Within r2SCAN+rVV10, a neutral Ge atom on C's site in H-covered diamond(001)-2×1 (1.01 nm² cell) is found to have an average length of the bonds to the host lattice formed by germanium in the topmost atomic plane of 1.93 Å, an average bond distance ⟨r⟩ to the surrounding host atoms for Ge in the second atomic plane of 1.86 Å, an average Ge–host bond length, third atomic layer, between dimer rows of 1.81 Å, an average Ge–host bond length, fourth atomic layer, between dimer rows of 1.80 Å, a mean host–Ge bond length for substitutional Ge in the fourth atomic layer under a dimer row of 1.75 Å and a mean bond length ⟨d(Ge–host)⟩ for Ge at a site in the 6th atomic layer of 1.77 Å.
An Al atom (bonded to 4 O at 1.78 to 1.86 Å; 1.7 Å from the defect's centre; 3.0 Å into the amorphous Al2O3 from the interface) at an O vacancy (charge +2; 1.9 Å into the amorphous Al2O3 from the interface) in a stack of a-Al₂O₃/(-201) β-Ga₂O₃ heterostructure was studied in r2SCAN ΔSCF on HSE06 geometries (remark: atoms' shifts narrowly missed their lab check; one small model of the interface; the glass has partly ordered; the frozen core made Al's shifts 12% off in test molecules), where its Al 2p CLS vs. mean BE inside defect-free a-Al₂O₃ equals 1.11 eV.
La on Hf's site next to Ta on Hf's site in monoclinic HfO2 in P21/c (in its lowest form at each charge) was studied in DD-r2SCAN (remark: not checked against measurements), where its (0/−1) thermodynamic transition level above the valence band edge equals 5.20 eV, its pressure coefficient of the energy separation from the VBM up to the (0/-1) level equals 18 meV/GPa and its pressure coefficient of EC − ε(0/-1) equals -10 meV/GPa.
Within optB88-vdW on rev-vdW-DF2 geometries, an ordered monolayer of the alcohol C10H5F17O (R-OH → RO* + H*, R = 1H,1H,2H,2H-perfluorodecyl, H* on a surface anion) on bare m-ZrO₂(001) surface (remark: not checked against measurements; the surface may rebuild to a lower form; a small difference, which magnifies errors; at one density or more, the reference surface relaxed to a lower form) is found to have a grafting energy per additional molecule between grafting densities of 1.86 and 2.48 nm⁻² (negative = favourable) of -2.8 eV.